Computed values

Task: estimate the r²SCAN+rVV10 shifted to the HSE06 gap result for C19H12N2O2 (C222_1).
Answer: na(589 nm) 1.64, refractive index nb at 589 nm 2.05 and nc(589 nm) 2.10

Task: estimate the DFT (r2SCAN) result for Zr6MnIr5 (Cmmm).
Answer: Zr 4d orbital occupancy per atom 3.0, occupied Zr 4d band center relative to the Fermi level -3.15 eV, Mn 3d orbital occupancy per atom 5.8, occupied Mn 3d band center relative to the Fermi level -2.16 eV, Ir 5d orbital occupancy per atom 8.0 and occupied Ir 5d band center relative to the Fermi level -3.49 eV